Q: What does DFT-LDA give for Ti4HfRu (space group P4/mmm, tetragonal)?
A: The volume per atom is 16.0 Å³ per atom.

Q: What does r2SCAN meta-GGA give for Mg2YSi2 (space group P4/mmm, tetragonal) (biaxial ε∥ = +1.6%, (001) plane)?
A: The a is 4.239 Å, the lattice constant c is 5.759 Å, the mass density is 3.107 g cm⁻³, the mean NN distance is 2.651 Å, the shortest Y nearest-neighbour distance is 3.208 Å and the maximum distance from Y to its first-shell neighbors is 3.208 Å.

Q: What does r2SCAN meta-GGA give for ZnTlAlSeTe3 (space group P1, triclinic) (remark: without LO-TO splitting)?
A: The ω_max(Γ) is 332 cm-1.

Task: estimate the r2SCAN meta-GGA result for Sc2ZnSnO6 (space group R3) (-2% uniaxial strain along [0001]).
Answer: mean lateral strain ε_lat 0.490 %

Task: estimate the DFT (PBEsol) result for Sc4HfTiIr6 (space group C2/m, monoclinic).
Answer: D(E) averaged from about 0.4 eV below to about 0.4 eV above EF 0.490 states/eV per atom

Q: What does HSE06 hybrid DFT give for In5Sb3S3 (space group Pmm2, orthorhombic) (keeping the In5Sb3Se3 lattice)?
A: The computed smallest valence-to-conduction band gap at the same k-point is 0.333 eV.

Q: What does r2SCAN meta-GGA give for Ta4CN (space group I-4m2, tetragonal)?
A: The a is 4.425 Å, the lattice constant c is 8.319 Å, the mass density is 15.29 g cm⁻³ and the mean NN distance is 2.111 Å.

Task: estimate the rev-vdW-DF2 result for Cd4ZnTe5 (space group I-4m2).
Answer: formation energy -0.38 eV/atom

Q: What does DFT-LDA give for phi-AgIn2 (space group I4/mcm, tetragonal) (biaxial ε∥ = -4.5%, (110) plane)?
A: The D(E) averaged from about 0.2 eV below to about 0.2 eV above EF is 0.344 states/eV per atom and the ⟨σ∥⟩ (tension positive) is -6.030 GPa.

Task: estimate the HISS result for ScYN2 (space group Pmm2).
Answer: computed smallest valence-to-conduction band gap at the same k-point 1.508 eV

Task: estimate the B3LYP result for BeCd4S5 (space group I-4, tetragonal) (at p = 2 GPa).
Answer: computed band gap Eg 2.99 eV

Q: What does DFT (PBEsol) give for Al3BP4 (space group Cm, monoclinic)?
A: The computed band gap Eg is 0.75 eV.

Task: estimate the r2SCAN meta-GGA result for ordered Ba0.5Sr0.5O2 (space group Cmmm, orthorhombic) (under biaxial strain of +1% in the (100) plane, other dimensions fixed) (remark: doubtful: two programs disagree under PBEsol).
Answer: static relative permittivity 21.5

Q: What does OFR2 give for barium yttrium oxide (space group Fd-3m, cubic) (remark: doubtful: it includes the strain energy of another functional's geometry)?
A: The formation energy is -3.41 eV/atom.

Q: What does r2SCAN meta-GGA give for CaNi2AgZn2 (space group P-3m1)?
A: The computed band gap Eg is 0.00 eV.

Task: estimate the LC-ωPBE result for GaAl6P2As5 (space group R3m) (remark: doubtful: the k-mesh, or the interpolation on it, may be too coarse).
Answer: computed band gap Eg 10.21 eV